Computed values

CaMg2S3 [C2/m]; HSE06 hybrid DFT; bulk elastic modulus: 71 GPa
hexagonal Laves phase Co3Mn2Ge [P63/mmc]; TASK; near-Fermi-level density of states (DOS, window half-width ≈ 0.4 eV): 0.575 states/eV per atom; electron spin polarization in an energy window around EF: -50.83 %; largest on-site spin moment: 4.023 μB
K-Cd compound K2Cd [P6/mmm]; r2SCAN meta-GGA; formation energy: 0.11 eV atom⁻¹
TiCr2B4 [Immm]; r2SCAN meta-GGA; calculated density: 5.545 g/cm³; mean nearest-neighbour (NN) spacing: 1.953 Å; unit cell dimension a: 2.971 Å; cell length b: 3.026 Å; c: 13.00 Å; ⟨d⟩ from the Ti site to its 12 NNs: 2.325 Å
HgCd2S2Te [Cm], at 2 GPa; HSE06 hybrid DFT; unit cell dimension a: 14.20 Å; cell length b: 4.280 Å; c: 6.025 Å; calculated density: 6.179 g/cm³; mean nearest-neighbour (NN) spacing: 2.571 Å; shortest Hg–neighbor distance in the first coordination shell: 2.552 Å
V-Cr-Tl compound V6Cr5Tl [Immm]; r2SCAN meta-GGA; formation energy: 0.19 eV atom⁻¹
Pb3SeTe2 [P-3m1]; optPBE-vdW; V/N: 34.0 Å³/atom
Cs2NaCoC6N6 [Fm-3m]; DFT (PBEsol) (remark: doubtful); hole conductivity effective mass (directional harmonic mean): 4.386 m0